Calculated properties

orthorhombic Ag1 Au1(100) surface (Pmma, orthorhombic), film 11.9 angstroms in thickness / PBEsol / N(E) within ~0.2 eV of EF: 0.308 states/eV per atom
trigonal Bi1 La3 Se2 (P3̄m1, trigonal) / HSE06 / N(E) within ~0.2 eV of EF: 0.375 states/eV per atom
tetragonal Cu3 Pd1 Pt2(110) surface (P4/mmm, tetragonal), film 7.7 angstroms in thickness / r2SCAN+SOC (remark: doubtful) / N(E) within ~0.2 eV of EF: 0.931 states/eV per atom
tetragonal Cu1 Zr8(100) surface (I4/mmm, tetragonal), film 9.5 angstroms in thickness / r2SCAN / N(E) within ~0.2 eV of EF: 1.208 states/eV per atom
tetragonal Ni5 Sc4 Zr1(110) surface (P4/mmm, tetragonal), film 6.6 angstroms in thickness / r2SCAN+rVV10 / N(E) within ~0.2 eV of EF: 0.672 states/eV per atom
tetragonal Pt3 Rh1 (I4/mmm, tetragonal) / HSE12s / N(E) within ~0.2 eV of EF: 1.308 states/eV per atom / average Fermi velocity: 3.911 10⁵ m/s
orthorhombic Ba1 La1 Si2(100) surface (Cmcm, orthorhombic), film 11.4 angstroms in thickness / PBEsol / N(E) within ~0.2 eV of EF: 0.745 states/eV per atom
tetragonal Ag1 Au1 Hf1(110) surface (P4/mmm, tetragonal), film 9.9 angstroms in thickness / r2SCAN+SOC / N(E) within ~0.2 eV of EF: 0.413 states/eV per atom
tetragonal N4 Nb1 Ti1 Zr2(110) surface (P4mm, tetragonal), film 4.4 angstroms in thickness / vdW-DF3-opt2 / N(E) within ~0.2 eV of EF: 0.605 states/eV per atom
rhombohedral Ge1 S1 Sc2 (R3̄m, rhombohedral) / HISS+SOC / N(E) within ~0.2 eV of EF: 0.147 states/eV per atom
monoclinic As3 In6 P2 Sb1(110) surface (P2/m, monoclinic), film 6.9 angstroms in thickness / LDA / N(E) within ~0.2 eV of EF: 0.345 states/eV per atom
TmAu2 (I4/mmm) / TASK / N(E) within ~0.2 eV of EF: 1.802 states/eV per atom / average Fermi velocity: 1.396 10⁵ m/s / spin polarization near the Fermi level: -83.18 % / maximum local spin moment: 1.553 μ_B
tetragonal Mo1 Nb1 O4(100) surface (I4̄m2, tetragonal), film 6.0 angstroms in thickness / HSE06 / N(E) within ~0.2 eV of EF: 0.216 states/eV per atom
hexagonal Ga4 Mg1 Sr1 (P6̄m2, hexagonal) / PBEsol / N(E) within ~0.2 eV of EF: 0.278 states/eV per atom
cubic Au1 Sn1(110) surface (Pm3̄m, cubic), film 12.3 angstroms in thickness / PBEsol / N(E) within ~0.2 eV of EF: 0.412 states/eV per atom
cubic Ru1 Ti1 V2(110) surface (F4̄3m, cubic), film 4.2 angstroms in thickness / r2SCAN+SOC / N(E) within ~0.2 eV of EF: 1.226 states/eV per atom
Rh8 V1, (100) thin film, ≈8-Å-thick layer, film plane {110} in the underlying cubic frame / HSE06 / N(E) within ~0.2 eV of EF: 0.768 states/eV per atom
orthorhombic Sb4 Se3 Te3(001) surface (Immm, orthorhombic), film 10.8 angstroms in thickness / HSEsol (remark: doubtful) / N(E) within ~0.2 eV of EF: 0.303 states/eV per atom
orthorhombic Mo1 Se4 Ta1 (Pmma, orthorhombic), freestanding sheet, 1 monolayer / r2SCAN+rVV10+SOC / N(E) within ~0.2 eV of EF: 0.505 states/eV per atom
L12 zirconium trialuminide(111) surface (Pm3̄m, cubic), film 7.1 angstroms in thickness / HSE06 / N(E) within ~0.2 eV of EF: 0.354 states/eV per atom
tetragonal Al1 Fe2 Si1(110) surface (P4/mmm, tetragonal), film 11.8 angstroms in thickness / PBEsol / N(E) within ~0.2 eV of EF: 0.875 states/eV per atom / spin polarization near the Fermi level: -44.37 % / maximum local spin moment: 1.391 μ_B
monoclinic Ag1 Au3 Sn1 (C2/c, monoclinic) / OFR2 / N(E) within ~0.2 eV of EF: 0.275 states/eV per atom
rhombohedral Ta6 V7(101̄1) surface (R3̄m, rhombohedral), film 12.8 angstroms in thickness / PBEsol / N(E) within ~0.2 eV of EF: 1.166 states/eV per atom
tetragonal Ga4 Sr1 Y1(100) surface (I4̄m2, tetragonal), film 6.3 angstroms in thickness / r2SCAN / N(E) within ~0.2 eV of EF: 0.719 states/eV per atom
AlB2 (P6/mmm), (10-11) surface, 6.1 Å film / HISS / N(E) within ~0.2 eV of EF: 0.176 states/eV per atom
orthorhombic Al6 Co5 Ir1(010) surface (Cmmm, orthorhombic), film 6.1 angstroms in thickness / PBEsol / N(E) within ~0.2 eV of EF: 0.864 states/eV per atom
tetragonal Al1 Mg1 Rh2 (P4/mmm, tetragonal) / HSE06 / N(E) within ~0.2 eV of EF: 0.245 states/eV per atom / average Fermi velocity: 8.821 10⁵ m/s
triclinic F6 Ga1 Pd1(010) surface (P1̄, triclinic), film 3.7 angstroms in thickness / r2SCAN+SOC / N(E) within ~0.2 eV of EF: 1.364 states/eV per atom
trigonal Mo1 P2 V1(101̄0) surface (P3̄m1, trigonal), film 5.4 angstroms in thickness / MS1 / N(E) within ~0.2 eV of EF: 0.707 states/eV per atom
monoclinic Pt1 Se6 V2 (C2/m, monoclinic), freestanding sheet, 1 monolayer / rVV10 / N(E) within ~0.2 eV of EF: 0.343 states/eV per atom / spin polarization near the Fermi level: 44.91 % / maximum local spin moment: 1.158 μ_B
monoclinic Ag5 Cu2 (C2/m, monoclinic) / r2SCAN / N(E) within ~0.2 eV of EF: 0.256 states/eV per atom
La2Cu3Al (P63/mmc), (10-10) surface, 4.8 Å film / HSE06 / N(E) within ~0.2 eV of EF: 0.730 states/eV per atom